formula & space group & case & method & remark & result \\
\hline
sodium ferrite & C2/m, monoclinic & - & DFT-PBEsol & doubtful & b lattice parameter 2.952 Å; average nearest-neighbor distance ⟨d$_{NN}$⟩ 2.090 Å \\
NaLiGa$_{8}$ & C2/m, monoclinic & - & DFT-PBEsol & - & b lattice parameter 4.223 Å; c 8.147 Å; mass per unit volume 5.045 g/cm3; average nearest-neighbor distance ⟨d$_{NN}$⟩ 2.656 Å; conventional unit cell angle β 109.8 deg \\
AlBAs2 & Pmm2 & - & rev-vdW-DF2 & doubtful & b lattice parameter 7.131 Å \\
In$_{2}$SeS & Pmn2$_{1}$, orthorhombic & - & DFT-PBE & doubtful & b lattice parameter 4.918 Å \\
tin(II) oxide & - & sheet & DFT-PBEsol & doubtful & b lattice parameter 3.770 Å \\
SiCO$_{4}$ & Cmmm, orthorhombic & - & DFT (LDA) & doubtful & b lattice parameter 5.955 Å; c 2.423 Å; average nearest-neighbor distance ⟨d$_{NN}$⟩ 1.622 Å; minimum distance from O to its nearest neighbors 1.581 Å; longest O bond length in the first coordination shell 1.837 Å \\
CuSbF4 & Cmmm & at 8 GPa & DFT-PBEsol & doubtful & b lattice parameter 6.471 Å; minimum distance from Cu to its nearest neighbors 1.956 Å \\
BST 50/50 & Pm, monoclinic & +1.5% strain applied along the [010] axis & DFT-PBEsol & - & b lattice parameter 7.981 Å; mass per unit volume 5.596 g/cm3 \\
HgB$_{2}$CSn & Pmn2$_{1}$, orthorhombic & - & DFT-PBEsol & doubtful & b lattice parameter 11.30 Å \\
Fe$_{4}$Co$_{3}$Ni & Cmmm, orthorhombic & - & DFT-PBEsol & doubtful & b lattice parameter 7.812 Å; c 3.906 Å; longest Fe bond length in the first coordination shell 2.972 Å \\
ScTeCl & - & sheet, -2% uniaxial strain along the shortest lattice vector & DFT-r2SCAN & doubtful & b lattice parameter 6.288 Å \\
GaB$_{3}$N$_{2}$Sb$_{2}$ & Pmm2, orthorhombic & - & rVV10 & doubtful & b lattice parameter 6.254 Å \\